DFT results

We ran r2SCAN meta-GGA on ZrPtSi (space group P4222, #93) (under uniaxial strain of +1% in the [100] direction) and found that its N(E) within ~0.4 eV of E_F is 0.590 states/eV per atom.
We ran DFT-LDA on MnO2 (space group I41/amd, #141) (remark: not the ground state) and found that its E_f is -1.83 eV/atom. Measurements on MnO2 (β, P42/mnm) find a formation enthalpy of -520 kJ/mol (298.15 K).
We ran DFT (PBEsol) on CuTa (space group Cmcm) and found that its calculated density is 13.91 g cm⁻³, its average nearest-neighbour interatomic distance is 2.569 angstrom, its unit cell dimension a is 2.669 angstrom, its b-axis length is 10.47 angstrom, its lattice parameter c is 4.178 angstrom and its mean distance d_avg of the 13 nearest atoms from the Ta site is 2.811 angstrom.
We ran PET-OMat-S (machine-learned potential) on SrPd2BiP (space group I4mm, #107) and found that its volume is 22.3 Å3/atom.